Within a mean-field microkinetic model on r2SCAN+rVV10//rev-vdW-DF2 (worse than guessing on published processes), two-step (AB) thermal ALD of Mo on single-crystal Mo(110), A = Mo(C6H6)(CO)3, B = H2 (doses: 10 Pa for 2 s then 100 Pa for 10 s, with 5 s purges) (remark: this model missed its lab check; the model has no sink for the precursor's carbon, so any that stays limits growth; no growth of Mo, with solid MoC favoured; that may be false, as this functional puts deposition too far uphill; the lack of growth may be false, as a ligand can't leave in the model) is found to have a net Mo gain per ALD cycle at a substrate temperature of 100 °C of 0.00 atoms/nm² and a net Mo gain per ALD cycle at a substrate temperature of 200 °C of 0.00 atoms/nm².